DFT results

With r2SCAN+rVV10 with PBEsol's Born charges and ε∞, we obtain for Sr-site-substituted SrTiO₃ in the perovskite structure (4 Ca per 8 f.u.) (one quasi-random cell, (001) film at 0% biaxial strain, space group Pm, pseudocubic axes a ≤ b, single domain at 0 K and fixed strain) (remark: this method missed its lab check; the perovskite cell's tilts and polarity may come from its cation order; for one orientation of the dopants; the cell is polar, so this may be a frozen ferroelectric's response; omits the quantum motion that keeps real SrTiO3 non-polar) a relative permittivity normal to the film between −1 and +1 MV/cm of 144, a field-induced polarization perpendicular to the film at 1 MV/cm of 12.66 μC cm⁻² and an energy stored per unit volume at a through-thickness field of 1 MV/cm of 5.84 J/cm³.

With PBEsol, we obtain for perovskite CaTiO3 ((110) film at +2% biaxial strain, space group Pna21, pseudocubic axes a ≤ b, single domain at 0 K and fixed strain) (remark: the same calculation in r2SCAN+rVV10 missed its lab check; the cell is polar, so this may be a frozen ferroelectric's response; r2SCAN+rVV10 overestimates undoped CaTiO3's permittivity) a relative permittivity normal to the film between −1 and +1 MV/cm of 186, a field-induced polarization perpendicular to the film at 1 MV/cm of 16.41 μC cm⁻² and an energy stored per unit volume at a through-thickness field of 1 MV/cm of 7.14 J/cm³.

Calculations on a (001) superlattice of rutile TiO2 and ZrO2 (3 and 1 cation planes in turn, stress-free, space group Imma, the ideal rutile cell's axes a ≤ b, single domain at 0 K and fixed strain) with r2SCAN+rVV10 with PBEsol's Born charges and ε∞ (remark: this method missed its lab check; undoped rutile TiO2 comes out much too soft) yield a finite-field dielectric constant along the stacking direction between ±1 MV/cm of 197, a P(1 MV/cm) − P(0) normal to the layers of 17.39 μC cm⁻² and an energy-storage density W at E = 1 MV/cm (E ⊥ layers) of 7.55 J/cm³.

With PBEsol, we obtain for perovskite SrTiO₃ with 1 Ga_Ti and 1 Nb_Ti substitutions in 4 formula units (most favorable arrangement found, cell and ions relaxed, space group P4, pseudo-cubic axes with a ≤ b ≤ c, monodomain fixed-strain response at 0 K) (remark: the same calculation in r2SCAN+rVV10 missed its lab check; functionals disagree on whether it's polar; the cell is polar, so this may be a frozen ferroelectric's response; omits the quantum motion that keeps real SrTiO3 non-polar) an effective dielectric constant along the b axis over a ±1 MV/cm field range of 127, an induced dielectric polarization P_ind (E ∥ b, 1 MV/cm) of 11.12 μC cm⁻² and a stored energy density at 1 MV/cm along the b axis of 4.02 J/cm³.

Calculations on strontium-doped TiO₂ anatase (1 Sr in place of titanium and 1 vacant oxygen site in 16 formula units) (lowest arrangement found, stress-free, space group Pm, the ideal anatase cell's axes a ≤ b, single domain at 0 K and fixed strain) with LDA (remark: the same calculation in r2SCAN+rVV10 missed its lab check; the cell is polar, so this may be a frozen ferroelectric's response) yield an effective dielectric constant along the b axis over a ±1 MV/cm field range of 48.3, an induced dielectric polarization P_ind (E ∥ b, 1 MV/cm) of 4.19 μC cm⁻² and a stored energy density at 1 MV/cm along the b axis of 2.07 J/cm³.

Calculations on B1 MgO with 4 substitutional Be on the Mg sublattice per 16-formula-unit supercell (one quasi-random cell, (111) film clamped to the lattice of VN, space group P1, pseudocubic axes a ≤ b ≤ c, single domain at 0 K and fixed strain) with r2SCAN+rVV10 with PBEsol's Born charges and ε∞ (remark: not checked against measurements; for one orientation of the dopants; r2SCAN+rVV10 misses the rise in permittivity seen in real (Be,Mg)O films) yield a relative permittivity normal to the film between −1 and +1 MV/cm of 10.0, a field-induced polarization perpendicular to the film at 1 MV/cm of 0.80 μC cm⁻² and an energy stored per unit volume at a through-thickness field of 1 MV/cm of 0.40 J/cm³.

With PBEsol, we obtain for TiO₂ (anatase) ((100) film at -3% biaxial strain, space group Imma, the ideal anatase cell's axes, single domain at 0 K and fixed strain) (remark: the same calculation in r2SCAN+rVV10 missed its lab check; its symmetry isn't settled) a relative permittivity normal to the film between −1 and +1 MV/cm of 113, a field-induced polarization perpendicular to the film at 1 MV/cm of 9.89 μC cm⁻² and an energy stored per unit volume at a through-thickness field of 1 MV/cm of 4.74 J/cm³.

With LDA, we obtain for a rutile TiO₂ supercell (16 formula units) containing 2 interstitial H plus 1 Sr substituting for Ti (minimum-energy configuration among those tried, relaxed to σ = 0, SG P1, ideal rutile axes a ≤ b, one domain, 0 K, constant strain) (remark: the same calculation in r2SCAN+rVV10 missed its lab check; the rutile cell can't hold a distortion that may lower it; undoped rutile TiO2 comes out much too soft) a secant permittivity along c between ±1 MV/cm of 134, a polarization change ΔP from 0 to 1 MV/cm along the stiffer of the ±c directions of 11.44 μC cm⁻², an electrostatic energy density stored under a c-axis field of 1 MV/cm in the stiffer sense of 5.60 J/cm³, a dielectric polarization induced by a c-axis bias of 1 MV/cm of the softer polarity of 12.19 μC cm⁻² and a volumetric energy density stored on charging to 1 MV/cm along c with the softer bias polarity of 6.09 J/cm³.

Calculations on Ca₂HfO₄ in the Ruddlesden-Popper structure (stress-free, space group Pbca, the ideal Ruddlesden-Popper cell's axes a ≤ b, single domain at 0 K and fixed strain) with PBEsol (remark: not checked against measurements) yield an effective dielectric constant along the b axis over a ±1 MV/cm field range of 20.9, an induced dielectric polarization P_ind (E ∥ b, 1 MV/cm) of 1.76 μC cm⁻² and a stored energy density at 1 MV/cm along the b axis of 0.88 J/cm³.

With r2SCAN+rVV10 with PBEsol's Born charges and ε∞, we obtain for rutile TiO2 with 1 N for O and 1 interstitial H in 8 formula units (lowest arrangement found, stress-free, space group Cm, the ideal rutile cell's axes a ≤ b, single domain at 0 K and fixed strain) (remark: this method missed its lab check; undoped rutile TiO2 comes out much too soft) a secant permittivity along c between ±1 MV/cm of 252, an induced polarization along c at 1 MV/cm of 22.20 μC cm⁻² and a stored energy density at 1 MV/cm along the c axis of 10.35 J/cm³.

With r2SCAN+rVV10 with PBEsol's Born charges and ε∞, we obtain for perovskite SrTiO3 with 1 Al for Ti and 1 Nb for Ti in 4 formula units (lowest arrangement found, stress-free, space group P4/m, pseudocubic axes a ≤ b ≤ c, single domain at 0 K and fixed strain) (remark: this method missed its lab check; omits the quantum motion that keeps real SrTiO3 non-polar) a secant permittivity along c between ±1 MV/cm of 99.5, an induced polarization along c at 1 MV/cm of 8.72 μC cm⁻² and a stored energy density at 1 MV/cm along the c axis of 3.51 J/cm³.

With PBEsol, we obtain for rutile-type SnO₂ (stress-free, space group P42/mnm, the ideal rutile cell's axes a ≤ b, single domain at 0 K and fixed strain) (remark: the same calculation in r2SCAN+rVV10 missed its lab check; the gap is narrow, which makes responses unsure) an effective dielectric constant along the b axis over a ±1 MV/cm field range of 13.6, an induced dielectric polarization P_ind (E ∥ b, 1 MV/cm) of 1.11 μC cm⁻² and a stored energy density at 1 MV/cm along the b axis of 0.56 J/cm³.

Calculations on the perovskite compound SrTiO₃ ((110) film clamped to the lattice of SrVO3, space group Imma, pseudocubic axes a ≤ b, single domain at 0 K and fixed strain) with LDA (remark: the same calculation in r2SCAN+rVV10 missed its lab check; functionals disagree on whether it's polar; omits the quantum motion that keeps real SrTiO3 non-polar) yield a relative permittivity normal to the film between −1 and +1 MV/cm of 200, a field-induced polarization perpendicular to the film at 1 MV/cm of 17.65 μC cm⁻² and an energy stored per unit volume at a through-thickness field of 1 MV/cm of 6.57 J/cm³.

Calculations on B1 MgO with 1 substitutional Be on the Mg sublattice per 16-formula-unit supercell ((001) film clamped to the lattice of NbN, space group Cm, pseudocubic axes a ≤ b, single domain at 0 K and fixed strain) with LDA (remark: not checked against measurements; r2SCAN+rVV10 misses the rise in permittivity seen in real (Be,Mg)O films) yield a relative permittivity normal to the film between −1 and +1 MV/cm of 7.82, a field-induced polarization perpendicular to the film at 1 MV/cm, for the stiffer field polarity of 0.60 μC cm⁻² and an ESD (1 MV/cm, field normal to film, stiffer sense) of 0.30 J/cm³.

Calculations on Ruddlesden-Popper Sr₃Ti₂O₇ with 2 Sr replaced by La and 2 Ti replaced by Al per 2 formula units (lowest arrangement found, stress-free, space group Cmcm, the ideal Ruddlesden-Popper cell's axes a ≤ b, single domain at 0 K and fixed strain) with r2SCAN+rVV10 with PBEsol's Born charges and ε∞ (remark: this method missed its lab check) yield an effective dielectric constant along the b axis over a ±1 MV/cm field range of 30.9, an induced dielectric polarization P_ind (E ∥ b, 1 MV/cm) of 2.65 μC cm⁻² and a stored energy density at 1 MV/cm along the b axis of 1.32 J/cm³.

Calculations on rs-MgO ((001) film clamped to the lattice of NbN, space group I4/mmm, pseudocubic axes a ≤ b, single domain at 0 K and fixed strain) with LDA (remark: not checked against measurements; r2SCAN+rVV10 misses the rise in permittivity seen in real (Be,Mg)O films) yield a relative permittivity normal to the film between −1 and +1 MV/cm of 6.85, a field-induced polarization perpendicular to the film at 1 MV/cm of 0.52 μC cm⁻² and an energy stored per unit volume at a through-thickness field of 1 MV/cm of 0.26 J/cm³.

With LDA, we obtain for rutile-structured TiO₂ with Al-for-Ti and F-for-O substitutions (1 and 1, respectively, per 8-f.u. supercell) (single-domain epitaxial (001) film at 0 K, biaxial strain of +2%, fixed cell, most stable of the arrangements tested, Cm phase, ideal rutile frame with a ≤ b) (remark: the same calculation in r2SCAN+rVV10 missed its lab check; the cell is polar, so this may be a frozen ferroelectric's response; undoped rutile TiO2 comes out much too soft) a relative permittivity normal to the film between −1 and +1 MV/cm of 134, a field-induced polarization perpendicular to the film at 1 MV/cm, for the stiffer field polarity of 11.28 μC cm⁻² and an ESD (1 MV/cm, field normal to film, stiffer sense) of 5.20 J/cm³.

Calculations on the perovskite compound BaTiO₃ (single-domain P4mm film, (001) orientation, biaxial strain of -1%, a ≤ b in pseudocubic notation, fixed cell at 0 K) with LDA (remark: the same calculation in r2SCAN+rVV10 missed its lab check; functionals give different space groups; the cell is polar, so this may be a frozen ferroelectric's response) yield a relative permittivity normal to the film between −1 and +1 MV/cm of 35.2, a field-induced polarization perpendicular to the film at 1 MV/cm, for the stiffer field polarity of 2.81 μC cm⁻² and an ESD (1 MV/cm, field normal to film, stiffer sense) of 1.37 J/cm³.

With LDA, we obtain for anatase TiO2 with 5 Hf for Ti in 8 formula units (one quasi-random cell, stress-free, space group P2, the ideal anatase cell's axes a ≤ b, single domain at 0 K and fixed strain) (remark: the same calculation in r2SCAN+rVV10 missed its lab check) an effective dielectric constant along the b axis over a ±1 MV/cm field range of 22.1, an induced dielectric polarization P_ind (E ∥ b, 1 MV/cm) of 1.87 μC cm⁻² and a stored energy density at 1 MV/cm along the b axis of 0.93 J/cm³.

Calculations on TiO₂ (anatase, 8 f.u.) with Sr on 1 of the Ti sites and 2 H in interstitial positions (lowest-energy configuration in the search, zero-stress geometry, symmetry P2, a ≤ b along the parent anatase axes, single-domain crystal at constant strain, 0 K) with r2SCAN+rVV10 with PBEsol's Born charges and ε∞ (remark: this method missed its lab check) yield an effective dielectric constant along the b axis over a ±1 MV/cm field range of 34.9, an electric-field-induced polarisation at 1 MV/cm along the stiffer of +b and −b of 3.00 μC cm⁻², a stored energy density U under an electric field of 1 MV/cm in the less polarizable sense along b of 1.49 J/cm³, a change in polarization on applying 1 MV/cm along the softer of the ±b directions of 3.01 μC cm⁻² and an energy storage density at 1 MV/cm along b, in the softer direction of 1.49 J/cm³.

With PBEsol, we obtain for anatase TiO2 with 4 Si for Ti in 8 formula units (one quasi-random cell, stress-free, space group P2221, the ideal anatase cell's axes a ≤ b, single domain at 0 K and fixed strain) (remark: the same calculation in r2SCAN+rVV10 missed its lab check) an effective dielectric constant along the b axis over a ±1 MV/cm field range of 21.9, an induced dielectric polarization P_ind (E ∥ b, 1 MV/cm) of 1.85 μC cm⁻² and a stored energy density at 1 MV/cm along the b axis of 0.93 J/cm³.

Calculations on Ti-site-substituted SrTiO₃ in the perovskite structure (7 Hf per 8 f.u.) (one special quasirandom structure, stress-free geometry, space group P1̄, pseudocubic a ≤ b ≤ c, mechanically clamped single domain at 0 K) with PBEsol (remark: not checked against measurements; omits the quantum motion that keeps real SrTiO3 non-polar) yield an effective dielectric constant along the b axis over a ±1 MV/cm field range of 49.7, an induced dielectric polarization P_ind (E ∥ b, 1 MV/cm) of 4.31 μC cm⁻² and a stored energy density at 1 MV/cm along the b axis of 2.10 J/cm³.

Calculations on a Ruddlesden-Popper Sr₄Ti₃O₁₀ supercell (2 f.u.) in which Sn replaces 1 of the Ti atoms (stress-free, space group C2/m, the ideal Ruddlesden-Popper cell's axes a ≤ b, single domain at 0 K and fixed strain) with PBEsol (remark: the same calculation in r2SCAN+rVV10 missed its lab check) yield an effective dielectric constant along the b axis over a ±1 MV/cm field range of 110, an induced dielectric polarization P_ind (E ∥ b, 1 MV/cm) of 9.67 μC cm⁻² and a stored energy density at 1 MV/cm along the b axis of 4.21 J/cm³.

Calculations on a (111) superlattice composed of the perovskites SrTiO₃ and BaZrO₃ (3 and 1 cation planes in turn, stress-free, space group P1, pseudocubic axes a ≤ b ≤ c, single domain at 0 K and fixed strain) with PBEsol (remark: the same calculation in r2SCAN+rVV10 missed its lab check; functionals disagree on how polar it is; seems to include a switch that may be irreversible; the cell is polar, so this may be a frozen ferroelectric's response; its symmetry isn't settled; omits the quantum motion that keeps real SrTiO3 non-polar) yield a finite-field dielectric constant along the stacking direction between ±1 MV/cm of 243, a polarization induced by 1 MV/cm (normal to the layers, in the stiffer sense) of 10.50 μC/cm², an energy density stored at 1 MV/cm (normal to the layers, in the stiffer sense) of 4.55 J/cm³, a polarization induced by 1 MV/cm (normal to the layers, in the softer sense) of 32.42 μC/cm² and an energy density stored at 1 MV/cm (normal to the layers, in the softer sense) of 13.97 J/cm³.

Calculations on TiO₂ in the anatase structure with Ti-site substitution of 7 Ge per 8 f.u. (single SQS, relaxed to zero stress, space group P4̄2m, ideal anatase axes with a ≤ b, single domain at 0 K and constant strain) with r2SCAN+rVV10 with PBEsol's Born charges and ε∞ (remark: this method missed its lab check) yield an effective dielectric constant along the b axis over a ±1 MV/cm field range of 13.6, an induced dielectric polarization P_ind (E ∥ b, 1 MV/cm) of 1.11 μC cm⁻² and a stored energy density at 1 MV/cm along the b axis of 0.56 J/cm³.

With r2SCAN+rVV10 with PBEsol's Born charges and ε∞, we obtain for Ruddlesden-Popper Sr2HfO4 ((001) film at 0% biaxial strain, space group P42/ncm, the ideal Ruddlesden-Popper cell's axes a ≤ b, single domain at 0 K and fixed strain) (remark: not checked against measurements) a relative permittivity normal to the film between −1 and +1 MV/cm of 14.2, a field-induced polarization perpendicular to the film at 1 MV/cm of 1.17 μC cm⁻² and an energy stored per unit volume at a through-thickness field of 1 MV/cm of 0.59 J/cm³.

With PBEsol, we obtain for the perovskite compound BaSnO₃ ((110) film at -2% biaxial strain, space group Imma, pseudocubic axes a ≤ b, single domain at 0 K and fixed strain) (remark: not checked against measurements; functionals give different space groups) a relative permittivity normal to the film between −1 and +1 MV/cm of 19.3, a field-induced polarization perpendicular to the film at 1 MV/cm of 1.62 μC cm⁻² and an energy stored per unit volume at a through-thickness field of 1 MV/cm of 0.80 J/cm³.

Calculations on the perovskite compound CaHfO₃ (-2% biaxial strain in the (110) film plane, Pnma symmetry, pseudocubic axes a ≤ b, one domain, cell shape and volume fixed, 0 K) with PBEsol (remark: not checked against measurements) yield a relative permittivity normal to the film between −1 and +1 MV/cm of 25.4, a field-induced polarization perpendicular to the film at 1 MV/cm of 2.16 μC cm⁻² and an energy stored per unit volume at a through-thickness field of 1 MV/cm of 1.08 J/cm³.

With PBEsol, we obtain for a periodic (001) heterostructure of rutile-structured TiO₂ and SiO₂ (5/1 periodicity in cation planes, lattice fixed at its zero-stress parameters, space group C2/m, directions as in ideal rutile with a ≤ b, single domain at T = 0 K) (remark: the same calculation in r2SCAN+rVV10 missed its lab check; undoped rutile TiO2 comes out much too soft) a finite-field dielectric constant along the stacking direction between ±1 MV/cm of 130, a P(1 MV/cm) − P(0) normal to the layers of 11.41 μC cm⁻² and an energy-storage density W at E = 1 MV/cm (E ⊥ layers) of 5.41 J/cm³.

Calculations on hafnium-alloyed rutile TiO₂ containing 1 Hf in place of Ti per 8 formula units (epitaxial (110) film fully strained on a MoO₂ substrate, monoclinic Cm, parent rutile axes a ≤ b, monodomain, 0 K, strain held fixed) with PBEsol (remark: the same calculation in r2SCAN+rVV10 missed its lab check; for one orientation of the dopants; the cell is polar, so this may be a frozen ferroelectric's response; undoped rutile TiO2 comes out much too soft) yield a relative permittivity normal to the film between −1 and +1 MV/cm of 86.3, a field-induced polarization perpendicular to the film at 1 MV/cm of 7.56 μC cm⁻² and an energy stored per unit volume at a through-thickness field of 1 MV/cm of 3.68 J/cm³.

With LDA, we obtain for Sr-site-substituted SrTiO₃ in the perovskite structure (1 Ba per 4 f.u.) ((111) film at +2% biaxial strain, space group Pm, pseudocubic axes a ≤ b ≤ c, single domain at 0 K and fixed strain) (remark: the same calculation in r2SCAN+rVV10 missed its lab check; for one orientation of the dopants; seems to include a switch that may be irreversible; the cell is polar, so this may be a frozen ferroelectric's response; its symmetry isn't settled; omits the quantum motion that keeps real SrTiO3 non-polar) a relative permittivity normal to the film between −1 and +1 MV/cm of 267, a field-induced polarization perpendicular to the film at 1 MV/cm, for the stiffer field polarity of 8.63 μC cm⁻² and an ESD (1 MV/cm, field normal to film, stiffer sense) of 4.44 J/cm³.

Calculations on yttrium-doped TiO₂ anatase (2 Y in place of titanium and 1 vacant oxygen site in 16 formula units) (lowest arrangement found, stress-free, space group Pm, the ideal anatase cell's axes a ≤ b, single domain at 0 K and fixed strain) with LDA (remark: the same calculation in r2SCAN+rVV10 missed its lab check; the anatase cell is probably only metastable; functionals disagree on whether it's polar; the cell is polar, so this may be a frozen ferroelectric's response) yield a secant permittivity along a between ±1 MV/cm of 62.9, a ΔPa at E = 1 MV/cm of 5.48 μC cm⁻² and a Wst (1 MV/cm, E ∥ a) of 2.33 J/cm³.